Tl₂MnNp₂Se₆ (space group C2/m, #12) / r2SCAN+rVV10 / average Bader charge of Tl 0.59 e / average Bader charge of Mn 1.19 e / average Bader charge of Np 1.89 e / average Bader charge of Se -1.02 e
Rb₂SrU₂S₇ (space group I4/mmm, #139) / r2SCAN+rVV10 / average Bader charge of Rb 0.84 e / average Bader charge of Sr 1.66 e / average Bader charge of U 2.15 e / average Bader charge of S -1.09 e
LaPt₂Ga₂ (space group I4/mmm, #139) / DFT-r2SCAN / average Bader charge of La 1.70 e / average Bader charge of Pt -1.35 e / average Bader charge of Ga 0.50 e
MgFe6Ge4 (space group R-3m) / DFT-r2SCAN / average Bader charge of Mg 1.65 e / average Bader charge of Fe 0.20 e / average Bader charge of Ge -0.71 e
C₁₄H₂₄N₂O₁₆S₂ (space group P1̄, #2) / r2SCAN+rVV10 / average Bader charge of C 0.29 e / average Bader charge of H 0.48 e / average Bader charge of O -1.30 e / average Bader charge of N -0.83 e / average Bader charge of S 3.38 e
Li2SiSeS2 (space group Cmc21) / DFT-r2SCAN / average Bader charge of Li 0.89 e / average Bader charge of Si 2.50 e / average Bader charge of Se -1.26 e / average Bader charge of S -1.51 e
Na₂Ra₂UO₂S₄ (space group P1̄, #2) / DFT-r2SCAN / average Bader charge of Na 0.87 e / average Bader charge of Ra 1.57 e / average Bader charge of U 2.58 e / average Bader charge of O -1.14 e / average Bader charge of S -1.30 e
Ta2Be (space group I4/mcm) / DFT-r2SCAN / average Bader charge of Ta 0.20 e / average Bader charge of Be -0.40 e
CrTiO₃(OH) (space group Pmc2₁, #26) / r2SCAN+U / average Bader charge of Cr 1.92 e / average Bader charge of Ti 2.37 e / average Bader charge of O -1.23 e / average Bader charge of H 0.63 e
Sr3Mg2In7 (space group R-3m) / DFT-r2SCAN / average Bader charge of Sr 1.31 e / average Bader charge of Mg 1.34 e / average Bader charge of In -0.94 e
AlB2-type TbB₂ / DFT-r2SCAN / average Bader charge of Tb 1.51 e / average Bader charge of B -0.76 e
Sc₄CoPd₃ (space group P4/mmm, #123) / DFT-r2SCAN / average Bader charge of Sc 1.55 e / average Bader charge of Co -1.49 e / average Bader charge of Pd -1.57 e
La₂PtO₄ (space group I4/mmm, #139) / DFT-r2SCAN / average Bader charge of La 2.11 e / average Bader charge of Pt 0.82 e / average Bader charge of O -1.26 e
MgAl₂Si₆O₁₆ (space group P1, #1) / DFT-r2SCAN / average Bader charge of Mg 1.77 e / average Bader charge of Al 2.59 e / average Bader charge of Si 3.35 e / average Bader charge of O -1.69 e
Sr₂Ni₄GeP₃ (space group P4mm, #99) / DFT-r2SCAN / average Bader charge of Sr 1.41 e / average Bader charge of Ni -0.01 e / average Bader charge of Ge -0.34 e / average Bader charge of P -0.81 e
corundum-type Rh₂O₃ / DFT-r2SCAN / average Bader charge of Rh 1.38 e / average Bader charge of O -0.92 e